{"formula": "B hopping along Si⁰-Si³⁺-O at a Si(001)/SiO2 interface, model B (entry 5: Si-Si 2.34 Å, Si-O-Si 137°) with charge +1", "xc": "HSE", "hop reaction energy (E_FS − E_IS) [eV]": 1.17}
{"formula": "silicon atom hopping along the O-Si⁴⁺-O linkage in model A of the amorphous SiO2 network (around site 30, Si-O-Si bond angles of 127° and 132°)", "xc": "HSE06 (VASP, on a learned potential's structure)", "hop reaction energy (E_FS − E_IS) [eV]": 1.50}
{"formula": "Ge hopping along Si⁰-Ge(for Si³⁺)-CH2(for O) at a Si(110)/SiO2 interface, model G (entry 8: Si-Si 2.37 Å, Si-O-Si 130°) at +4.0% strain", "xc": "HSE06 (VASP, on a learned potential's structure, mesh: 2, spin orbit: False)", "hop reaction energy (E_FS − E_IS) [eV]": -0.260}
{"formula": "Si(001)/SiO2 interface structure B with Te migrating from O via Si⁴⁺ to the AlH group substituted for O (around site 30, Si-O-Si bridge angles 153° and 157°)", "xc": "HSE", "hop reaction energy (E_FS − E_IS) [eV]": -2.12, "diffusion barrier [eV]": 0.23}
{"formula": "S hopping along Si⁰-Si²⁺-O at a Si(001)/SiO2 interface, model B (entry 30: Si-Si 2.37 Å, Si-O-Si 143°)", "xc": "HSE", "hop reaction energy (E_FS − E_IS) [eV]": 2.29}
{"formula": "P hop via Si2+–O–Si4+ (Si(001)/SiO2 interface, model B, crossing 27, θ(Si–O–Si) = 157°, q = +1)", "xc": "HSE", "hop reaction energy (E_FS − E_IS) [eV]": 0.580}
{"formula": "B hopping along Si⁰-Si³⁺-S(for O) at a Si(110)/SiO2 interface, model E (entry 1: Si-Si 2.34 Å, Si-O-Si 115°) at -3.0% strain with charge +1", "xc": "HSE", "hop reaction energy (E_FS − E_IS) [eV]": -0.280, "diffusion barrier [eV]": 0.69}
{"formula": "As hopping along Si³⁺-O-Si⁴⁺ in amorphous SiO2 with an oxygen vacancy (across 4: Si-O-Si 119°) with charge +1", "xc": "r2SCAN (VASP, relaxed, arrangements: 3, force limit: 0.01)", "hop reaction energy (E_FS − E_IS) [eV]": 0.480}